Ca2NiZn7 [P-4m2, No. 115] by r²SCAN (remark: doubtful) => N(E) within ~0.4 eV of EF 0.433 states/eV per atom
F6GaIn [P-31c, No. 163], point defect V_In^{0}, cell size N_atoms = 48 by DD-r²SCANH (remark: doubtful) => theoretical largest gap near EF 6.081 eV
Mg3PdZn, film with its surfaces parallel to the (110) planes, ~9 Å thick, indexed on the ordered crystal's axes, outermost Mg replaced by Al by HSE06 => theoretical E_gap 0.00 eV
Ni7Zn3 [C2/m, No. 12], (110)-oriented surface, 10.3 Å thick by PBEsol => work function Φ 4.80 eV
Co2Ga2IrMn2Pd [P-4m2, No. 115] by r²SCAN => cell parameter a 4.209 Å, c-axis lattice parameter 5.909 Å, calculated density 10.56 g/cm³, mean nearest-neighbor separation 2.566 Å, average distance from Pd to its 8 nearest neighbors 2.579 Å
MoPt2S3Se2Te [P1, No. 1] by MACE-MPA-0 (machine-learned potential) (remark: doubtful: it includes the strain energy of another functional's geometry) => formation energy referenced to the Cm phases of MoPt2Se5Te and MoPt2S5Te -0.528 meV per atom
RuSn4Zn [I4/mcm, No. 140], point defect Zn_Ru^{0}, 24-atom supercell, elemental reference states by r²SCAN => defect formation energy 3.00 eV
Al2C4NbTi5 [P3m1, No. 156] by HSEsol => N(E) within ~0.4 eV of EF 0.257 states/eV per atom